Simulation summary

MACE-MPA-0 (machine-learned potential) predicts that the (110) face of tetragonal Pd4Cu5 (I4/mmm) (11.3 Å slab) has a surface energy of 1.41 J/m². PET-OMAD-S (machine-learned potential) gives the (100) face of tetragonal AgCuSb (I4/mmm) (8.3 Å slab) a surface energy of 0.87 J/m². PET-MAD-S 1.6 (machine-learned potential) predicts that the (10-11) face of rhombohedral BaCaBiBr (R-3m) (13.5 Å slab) has a surface energy of 0.52 J/m². PBEsol predicts that the (010) face of monoclinic PtPdIn (C2/m) (6.2 Å slab) has a surface energy of 1.53 J/m². MACE-MPA-0 (machine-learned potential) predicts that the (0001) face of trigonal Rh7Ni2 (P-31m) (12.8 Å slab) has a surface energy of 1.86 J/m². r2SCAN gives the (110) face of cubic MgYScAl (F-43m) (5.0 Å slab) a surface energy of 1.20 J/m². PBEsol gives the (010) surface of Pb4SSeTe2 (C2/m) (11.0 Å film) a surface energy of 0.46 J/m². LDA gives the (100) face of tetragonal Zr4N3 (I4/mmm) (9.1 Å slab) (remark: doubtful: it includes the strain energy of another functional's geometry) a surface energy of 1.96 J/m². r2SCAN predicts that the (001) surface of PdAu2Sn2 (C2/c) (13.1 Å film) has a surface energy of 0.81 J/m². HSE06 gives the (100) face of orthorhombic ZnSe (Pmmn) (4.0 Å slab) a surface energy of 0.24 J/m². In experiments on ZnSe (F-43m), the surface energy is 0.6 J/m² ((110) face, fracture energy, fracture experiments). HISS gives the (110) face of orthorhombic BaAg2SiSe2Te2 (Fmm2) (3.6 Å slab) (remark: doubtful: it includes the strain energy of another functional's geometry) a surface energy of 0.23 J/m². PET-OMAD-S (machine-learned potential) gives the (100) face of tetragonal InSb (P42/mnm) (11.9 Å slab) a surface energy of 0.26 J/m². PBEsol predicts that the (11-20) surface of Mn2ZnC (R3m) (5.6 Å film) has a surface energy of 2.29 J/m². PBEsol gives the (100) face of tetragonal Zr4NbN4 (I4/m) (7.1 Å slab) a surface energy of 2.28 J/m². PBEsol predicts that the (11-20) face of trigonal TlCrVI6 (P312) (7.1 Å slab) has a surface energy of 0.19 J/m². r2SCAN+rVV10 gives the (110) face of tetragonal MoNiCu2 (P4mm) (3.7 Å slab) a surface energy of 2.47 J/m². rev-vdW-DF2+U predicts that the (100) face of zircon-type HoVO4 (3.6 Å slab) (remark: doubtful: it includes the strain energy of another functional's geometry) has a surface energy of 0.19 J/m². PBEsol predicts that the (11-20) face of rhombohedral PtAg2Cu3 (R3m) (4.1 Å slab) has a surface energy of 1.64 J/m². PET-MAD-S 1.6 (machine-learned potential) predicts that the (11-20) surface of GaAlAsSb (R3m) (4.2 Å film) has a surface energy of 0.53 J/m². r2SCAN predicts that the (100) face of tetragonal RuCo2CuAl4 (I4/mmm) (3.9 Å slab) has a surface energy of 2.00 J/m². PET-MAD-S 1.6 (machine-learned potential) predicts that the (010) face of orthorhombic MgPd6Ag5 (Cmmm) (18.0 Å slab) has a surface energy of 1.25 J/m². r2SCAN gives the (10-10) surface of Ni2AgIn (P-3m1) (10.2 Å film) a surface energy of 1.36 J/m². r2SCAN+SOC predicts that the (001) face of orthorhombic ScHfAg (Pnma) (18.1 Å slab) has a surface energy of 2.18 J/m². PBEsol predicts that the (001) face of orthorhombic V2WSi6 (C222) (19.1 Å slab) has a surface energy of 2.38 J/m².